Simulation summary

Within transition-state theory on ωB97M-V//r2SCAN+rVV10, tricarbonyl(trimethylenemethane)ruthenium adsorbed on a full inhibitor layer of butanethiol (bound by BuSH + OH* → C4H9S* + H2O; 3.3 per nm²) on non-crystalline HfO2 with 6.7 surface OH groups per square nanometer (1.19 nm² cell) (remark: not checked against measurements; one patch of a glass that a learned potential made; with estimated vibrations) is found to have an activation energy of non-dissociative desorption at 250 °C (Arrhenius) of 0.67 eV, a log10(k_des/s⁻¹) for molecular desorption at 150 °C of 9.5, a log10(k_des/s⁻¹) for molecular desorption at 250 °C of 11.1 and a log10(k_des/s⁻¹) for molecular desorption at 350 °C of 12.1.
the gas-phase reaction TiCp(OMe)3 + SiH4 → TiCpH(OMe)2 + SiH3(OMe) was studied in ωB97M-V//PBE0-D3(BJ) (remark: not checked against measurements), where its heat of reaction at 298 K (ΔH, negative if exothermic) equals 32.4 kJ/mol, its reaction Gibbs free energy at 298 K and 1 bar equals 26 kJ/mol, its reaction Gibbs free energy at 500 K and 1 bar equals 21 kJ/mol and its reaction Gibbs free energy at 700 K and 1 bar equals 16 kJ/mol.
the aqueous cleavage of the B-O bond of B(OH)F-OSi(OH)3 (a cluster model of borosilicate glass) by H3PO4 (3 further explicit waters, etchant at 1 mol/L, associative path) was studied in ωB97M-V/SMD//B3LYP-D4 (remark: this method missed its lab check), where its ΔE_el(separated reactants → reactant complex) equals -48.8 kJ/mol, its E_el(TS1) − E_el(separated reactants) for B–O bond formation with 2 H transfers equals -44.7 kJ/mol, its E_el(INT1, adduct) − E_el(separated reactants) equals -81.3 kJ/mol, its electronic energy of the second transition state (2 hydrogen transfers) with respect to the isolated reactants equals -35.9 kJ/mol, its electronic energy change on forming the second intermediate (an adduct) from the isolated reactants equals -46.1 kJ/mol and its E_elec(TS3, B–O cleavage) − ΣE_elec(isolated reactants) equals -37.8 kJ/mol.
self-trapped holes (a peroxide at charge +2) in amorphous In-Ga-Zn oxide (In:Ga:Zn = 5:1:3) (on atoms within a few Å of an O site at the top of the valence band, originally bonded to Zn at 1.98 Å, Ga at 1.99 Å, Zn at 2.16 Å, In at 2.16 Å, Fermi level at the conduction band minimum, against the perfect film) was studied in DFT (r2SCAN) (remark: a learned potential made the glass; not checked against measurements, and a related check on crystals missed; a single hole may be bound too weakly; one site in one model; the holes would rather be in the valence band), where its formation energy of the defect in the +1 charge state equals 1.03 eV.
Within DFT (r2SCAN), an O atom (bonded to 1 In, 1 Ga and 1 Zn; 3.79 Å from the defect) at an O vacancy holding one H (charge +1; as H on metal; the missing O was bonded to 1 In and 3 Zn; nearest metals Zn at 2.0 Å, In at 2.1 Å, Zn at 2.4 Å, Zn at 2.5 Å and Zn at 3.4 Å) in In-Ga-Zn oxide (amorphous, 3:1:2 metal atomic ratio) (remark: such values missed their lab check; a learned potential made the glass) is found to have a ¹⁷O quadrupolar coupling constant C_Q of 4.79 MHz and a η (EFG) of 0.32.
Within harmonic transition-state theory on RPBE//rev-vdW-DF2, the formation of 2 OH* from H2O* and O* on the Al/Ir-terminated (110) facet of IrAl is found to have a log10(k_f/s⁻¹) at 200 °C, per site at unit coverages of 7.8, a log10(k_f/s⁻¹) at 300 °C, per site at unit coverages of 8.5, a log10(k_f/s⁻¹) at 400 °C, per site at unit coverages of 8.9 and a base-10 logarithm of the per-site reverse rate constant in s⁻¹ at 300 °C and unit coverages of 9.1.
dissociative attachment of a free electron to an isolated SeI molecule producing Se and I⁻ was studied in ωB97M-V//ωB97X-D3(BJ) (remark: not checked against measurements), where its E_th (thermochemical, 0 K) equals -1.06 eV.
Within HSE06-D3(BJ)//r2SCAN+rVV10, the reaction Ru(C6H6)(chd) → Ru(C6H6)* + chd (Ru(C6H6)(chd) = (benzene)(1,3-cyclohexadiene)ruthenium) on a-MoO3 with 4.1 OH/nm² (Mo native oxide model) (1.46 nm² cell) (remark: r2SCAN+rVV10 missed its lab check on barriers; a lower path may exist; from a constrained structure, not a true saddle; one patch of a glass that a learned potential made) is found to have an E_TS − E_IS, with the adsorbed state as initial state (IS) of 1.93 eV and a TS energy relative to separated reactants of 0.29 eV.
the reaction Al(N(CH3)2)* + H* → Al* + HN(CH3)2* on Al-terminated Al3Ti(110) was studied in optB88-vdW//rev-vdW-DF2 (remark: this method puts whole depositions too far uphill), where its Δ_rE for separately adsorbed species equals -0.01 eV.
Within HSE06 ΔSCF, a Si atom (bonded to 4 Si at 2.36 to 2.37 Å; 6.0 Å into the Si0.5Ge0.5 from the Si0.5Ge0.5/SiO2 interface at the channel's lower face) in a stack of HfO2/SiO2/strained-Si0.5Ge0.5(001) stack (Si in-plane lattice parameter) (remark: atoms' shifts narrowly missed their lab check; one small model of the interface; the alloy is an ordered stand-in; the frozen core made Si's shifts 12% too large in test molecules) is found to have a Si 2p XPS peak shift toward higher binding energy from the average position inside the Si0.5Ge0.5 of 0.03 eV.
H on Se's site in GeAsSe (Pnna) was studied in G0W0 from r2SCAN + r2SCAN+rVV10 relaxation energies (remark: not converged with the cell's size; not checked against measurements), where its charge-state transition level (+/0) referenced to the VBM equals 1.12 eV and its charge-state transition level (0/-) referenced to the VBM equals 1.37 eV.
A surface Mo atom (bonded to H and 10 Mo; level with the adsorbate-free surface's top heavy atom; one of 2 alike) beside reacted Mo(C6H6)2 (split into C12H11Mo (on Mo) and H (on Mo)) on uncovered (110) face of molybdenum (coverage 0.89 per nm²) was studied in RPBE ΔSCF on r2SCAN+rVV10 geometries (remark: its lab check passed, but had no case like this; other products may be lower), where its binding energy E_b of the molybdenum 3d5/2 level with respect to the Fermi energy after calibration to one experimental line equals 227.70 eV and its E_B(Mo 3d5/2) − E_B(substrate Mo 3d5/2) equals -0.19 eV.
Within r2SCAN-D4//ωB97X-D3(BJ), the electron-attachment-induced cleavage of vapor-phase MoBr3 into neutral MoBr2 and the atomic bromine anion (remark: not checked against measurements) is found to have an E_th (thermochemical, 0 K) of 0.10 eV.
the elementary step hfac* + H2O* → H(hfac)* + OH* over Cu(111) (Hhfac: hexafluoroacetylacetone (enol), hfac: hexafluoroacetylacetonate) was studied in rev-vdW-DF2 (remark: this method missed its lab check; a lower minimum lies just before the saddle), where its E_TS − E_IS, with the reactants adsorbed separately as the initial state equals 0.40 eV.
Within hybrid DFT (HSE06), Be at the Si position (BeSi) in α-quartz SiO2 (net spin 1 μB at charge +1 and 0 μB at charge 0) (remark: the same atoms are lower as another defect; the spin is unsure) is found to have a ΔQ (+1/0) of 2.88 amu^½ Å and a maximum atomic displacement between charge states +1 and 0 of 0.29 Å.
Within r2SCAN+rVV10, the band of the O-H stretch of hydrogen-bonded OH bonded to three La (one mode per cell) on hydroxylated h-La2O3(0001) (10.0 OH nm⁻²) (1.2 nm² cell) (remark: one of several forms of this termination) is found to have a d_avg of the bonds involved in the stretching mode of 0.992 Å, a k_∥ (Cartesian, interatomic, along the bond) of 34.1 eV/Å² and a H···O hydrogen-bond length of 1.64 Å.
gaseous BH3(PMe3) (name: trihydrido(trimethylphosphine)boron) was studied in binary-encounter-Bethe (BEB) theory on Hartree-Fock orbitals with an ωB97M-V threshold (remark: not checked against measurements), where its total cross section for ionization by electron impact at 10 eV equals 0.00438 Å², its total cross section for ionization by electron impact at 12 eV equals 0.528 Å², its total cross section for ionization by electron impact at 15 eV equals 1.95 Å², its total cross section for ionization by electron impact at 20 eV equals 5.29 Å², its total cross section for ionization by electron impact at 30 eV equals 10.4 Å² and its total cross section for ionization by electron impact at 50 eV equals 14.3 Å².
Within rev-vdW-DF2, the reaction Sc(CH3CH(CH2)CH3)Cp2* → Sc(CH3C(CH2)CH3)Cp2* + H* on Al/Sc-terminated Al3Sc(111) is found to have a r(C···H) of the scissile bond in the transition structure of 1.70 Å, an imaginary frequency of the transition state (magnitude, rigid slab) of 558 cm-1, a total net Bader charge of the adsorbed species in the TS geometry of -0.41 e and a zero-point energy correction to the forward activation energy of -0.17 eV.
Within ωB97M-V/SMD//B3LYP-D4, the intermediate in the aqueous cleavage of the Ge-Si bond of GeH2(SiH3)-SiH3 (a cluster model of SiGe) by water (3 further explicit waters, in pure water, direct path with no adduct; at this point: with the bond broken and a new group on the center) is found to have an IAO-derived charge of the germanium center of 0.64 e, a net atomic charge of the leaving Si from IAO population analysis of -0.28 e and a WBI of the newly formed Ge–O bond of 0.60.
Within RPBE//rev-vdW-DF2, the splitting of surface-bound MoNF into surface-bound MoN and one fluorine adatom on the (001) face of beta-Mo2N terminated by molybdenum and nitrogen is found to have an E_a from the adsorbed reactant of 1.42 eV.
Within DFT-PBEsol, oxygen atoms inserted at random interstitial positions in Si2 Ti1 (Cmcm) (12.1 per 100 lattice sites) (remark: a cell changed shape, which a film might not allow) is found to have a closest O···O contact of 2.39 Å, a minimum O–Ti nearest-neighbor distance of 1.94 Å, a minimum O–Si nearest-neighbor distance of 1.66 Å, a closest Ti···Ti contact of 3.09 Å, a minimum Ti–Si nearest-neighbor distance of 2.40 Å and a closest Si···Si contact of 2.37 Å.
Within HSE06 on r2SCAN geometries, an added Sr atom in organosilicate glass (SiCOH), methyl-to-silicon ratio 2:3 (charge +2, mean over cells) (remark: not checked against measurements; the glass is a bond-switching model) is found to have a migration energy barrier to a distance of 10 Å, referenced to the lowest site of 1.58 eV.
Within RPBE//rev-vdW-DF2, the CHCHC* → CHC* + CH* step on the Al-terminated (110) facet of γ-TiAl (remark: not checked against measurements) is found to have a Δ_rE for separately adsorbed species of -0.42 eV.
Within ωB97M-V//PBE0-D3(BJ), the gas-phase reaction [GaEt3]2 → 2 GaEt3 (remark: the dimer is a loose pair) is found to have a ΔH_diss(298 K) of 28.1 kJ/mol, a reaction Gibbs free energy at 298 K and 1 bar of -30 kJ/mol, a reaction Gibbs free energy at 500 K and 1 bar of -69 kJ/mol and a reaction Gibbs free energy at 700 K and 1 bar of -107 kJ/mol.